Simulation summary

compound & space group & system & method & remark & result \\
\hline
NbRuCo$_4$ & F$\bar{4}$3m, #216 & - & HSE & doubtful: the cells may be in different spin or electronic states, so their differences needn't come from the stated change & D(E) averaged from about 0.4 eV below to about 0.4 eV above E$_F$ 0.370 states/eV per atom; spin polarization ratio near the Fermi energy -43.50 %; largest atomic spin magnetic moment 2.120 Bohr magnetons \\
Hf$_3$PTe$_3$ & P2$_1$/m, #11 & neutral hafnium vacancy (VHf) (12-fold site), 28-site supercell & HISS & - & D(E) averaged from about 0.4 eV below to about 0.4 eV above E$_F$ 0.289 states/eV per atom \\